DFT results

Task: estimate the hybrid DFT (HSE06) result for the As-H pair (As(Si)–H(i)) in quartz (silicon dioxide) in P3221 (charge +1, spin 1/2, about C1 symmetry, nucleus: O with 1 H at 0.99 Å, 1 Si at 1.68 Å and 1 As at 2.20 Å, 2.2 Å from the atom with the most spin) (remark: this charge is never the stable one).
Answer: isotropic ¹⁷O hyperfine coupling a -171 MHz, axial ¹⁷O hyperfine coupling b (A∥ = a + 2b) -30.9 MHz, quadrupole coupling eQVzz/h of ¹⁷O 6.35 MHz, field-gradient asymmetry η 0.83, net spin on the atom (in its Voronoi cell) 0.179 electrons and net s spin on the atom (in its PAW sphere) 0.020 electrons